Calculated properties

- TaZrHfSe6 in No. 8, using the HfZrTaS6 cell parameters: r2SCAN meta-GGA N(E) within ~0.2 eV of E_F 0.281 states/eV per atom
- Nb7Si in No. 139: DFT (PBEsol) N(E) within ~0.2 eV of E_F 1.056 states/eV per atom
- Sn2PdSr in No. 63: r2SCAN meta-GGA N(E) within ~0.2 eV of E_F 0.403 states/eV per atom
- α-ferric oxide, at a pressure of 5 GPa: vdW-DF-cx (remark: doubtful: the result may owe much to the strain of another method's geometry) N(E) within ~0.2 eV of E_F 0.834 states/eV per atom, spin polarisation in the vicinity of the Fermi level -99.36 %, maximum spin magnetic moment on a single atom 0.948 μB; vs experimental value: Fe2O3 (α, corundum, R-3c) at ambient pressure: ordered moment 5 μB (for Fe)
- Y2CuGe6 in Amm2, -2% uniaxial strain along [010]: r2SCAN meta-GGA N(E) within ~0.2 eV of E_F 0.203 states/eV per atom, E_strain 3.679 meV atom⁻¹, uniaxial stress (+ tensile, − compressive) -3.017 GPa
- TiC in P63/mmc, at 6 GPa: SCAN N(E) within ~0.2 eV of E_F 0.236 states/eV per atom, mean magnitude of the group velocity on the Fermi surface 4.505 10⁵ m/s
- HgAg2Sc3 in No. 123: r2SCAN meta-GGA N(E) within ~0.2 eV of E_F 0.646 states/eV per atom
- cubic Laves phase Co2Ta: PBEsol+SOC N(E) within ~0.2 eV of E_F 1.453 states/eV per atom, maximum spin magnetic moment on a single atom 0.365 μB, maximum absolute local orbital moment 0.029 μB